Simulation summary

We ran r2SCAN on a neutral Y vacancy (4-fold site) in Y5Ir4In in P4/mmm (40-atom cell) and found that its average nearest-neighbor outward relaxation at the defect site is 0.066 Å and its maximum displacement of a host atom from its unrelaxed position is 0.195 Å.

When a neutral S vacancy (VS) (next to 2 Ag and 3 Cr) in Ag$_2$Cr$_3$S$_8$Ta in P2/m (28-atom supercell, elemental reference states) is calculated with r2SCAN (remark: not the ground state), the energy of formation is 2.4 eV.

When the (010) surface of Mn2Co3Al in Cmmm (11.9 Å film) is calculated with HSE06, the N(E) within ~0.2 eV of E$_F$ is 0.462 states/eV per atom, the electron spin polarization in an energy window around E$_F$ is -41.08 % and the highest spin magnetic moment among all atomic sites is 3.884 Bohr magnetons.

When CaFe$_3$O$_5$ in Cmcm is calculated with PBEsol (remark: doubtful), the formation energy per atom is -1.6 eV atom⁻¹.

We ran PBEsol on the (0 1 0) facet of Ag$_2$GeSSe$_2$ in Cmc2$_1$ (7.1-Å-thick slab) and found that its calculated smallest direct gap is 0.931 eV.

We ran r2SCAN+rVV10 on a vanadium atom occupying an Al lattice site in MoSi2-type AlCr$_2$ (site fraction 1/9) (remark: doubtful: it includes the strain energy of another functional's geometry) and found that its ΔE$_{sub}$ is 0.2 eV.

When the (1 0 0) facet of GaRh$_2$V in I4/mmm (5.9-Å-thick slab) is calculated with SOGGA, the calculated band gap is 0.0 eV.

We ran PBEsol on Na substituting for Ta (next to 4 N and 2 O) in TaNO in C2/m (1 in 16) (remark: doubtful: the cell isn't fully relaxed) and found that its ΔE$_{sub}$ is 6.7 eV.

When a Pt atom occupying a Cu lattice site (PtCu) (next to 10 Co and 2 Cu) in Co$_3$Cu$_2$ in Cm (site fraction 1/12) is calculated with r2SCAN, the ΔE$_{sub}$ is -0.6 eV.

When As$_2$PdZr in P4/nmm is calculated with r2SCAN, the formation energy per atom is -0.8 eV atom⁻¹.

When a Cl atom occupying an O lattice site (ClO) in AlB$_2$LuO$_6$ in R$\bar{3}$ (site fraction 1/24) is calculated with HSE06, the ΔE$_{sub}$ is 7.0 eV.

We ran vdW-DF-C09 on the (1 1 0) facet of La$_4$Pd$_2$Sn$_5$ in C2/m (4.3-Å-thick slab) and found that its N(E) within ~0.2 eV of E$_F$ is 0.897 states/eV per atom.

We ran PBEsol on Sn substituting for Al in ZrCu4Al in F-43m (1 in 4) and found that its N(E) within ~0.4 eV of E$_F$ is 0.609 states/eV per atom.

We ran PBEsol on Hf$_3$Se$_8$Ti in P1 and found that its mean atomic volume is 21 A^3/atom.

We ran r2SCAN+D3(BJ) on a neutral La vacancy (VLa) (site 1 of 7) in La$_7$Pt$_4$Ru in Cm (supercell of 36 atoms) and found that its N(E) within ~0.4 eV of E$_F$ is 0.736 states/eV per atom.

When an I atom occupying a Te lattice site (ITe) (next to 6 Pb) in Pb$_3$Se$_2$SnTe$_2$ in R3m (site fraction 1/8) is calculated with HSE06 (remark: doubtful: it includes the strain energy of another functional's geometry), the ΔE$_{sub}$ is 0.4 eV.